Simulation summary

Calculations on ZrTi2MoZn2 (space group Cmmm) with N12 yield a DOS within ~0.4 eV of E_F of 0.846 states/eV per atom and an enthalpy of mixing ΔH_mix from the Cmmm end members Ti3MoZn2 and Zr3MoZn2 of 35.82 meV atom⁻¹.
Calculations on Ta2CoAl3 (space group R-3m) with HISS+SOC (remark: doubtful: the run may have ended in a false, metastable or unconverged electronic or spin state) yield a DOS within ~0.4 eV of E_F of 0.260 states/eV per atom.
With AM05, we obtain for the point defect Ga_Hf (4-fold site) in Hf3Si2 (space group P4/mbm) (1 in 18) a DOS within ~0.4 eV of E_F of 0.577 states/eV per atom.
With WC, we obtain for La4YSn3 (space group I4/mcm) a DOS within ~0.4 eV of E_F of 1.116 states/eV per atom.
Calculations on the neutral point defect V_Pd in PdCuSn4 (space group Fmmm) (24-atom cell) with PBEsol yield a DOS within ~0.4 eV of E_F of 0.423 states/eV per atom.
With PBEsol, we obtain for the point defect Li_Cu (next to 6 Co and 6 Cu) in Co2AgCu2 (space group R3m) (1 in 14) a DOS within ~0.4 eV of E_F of 0.906 states/eV per atom, a spin polarization near the Fermi level of -64.46 %, a total spin moment m_s of the cell of 22.14 μB and a max. atomic spin moment m_s of 1.675 μB.
Calculations on the neutral point defect v_Ta in TaV2Si6 (space group C222) (36-atom cell) with r2SCAN+SOC yield a DOS within ~0.4 eV of E_F of 0.365 states/eV per atom.
Calculations on the point defect Cd_Tl in Li2Tl (space group Cmcm) (1 in 12) with PBEsol yield a DOS within ~0.4 eV of E_F of 0.293 states/eV per atom.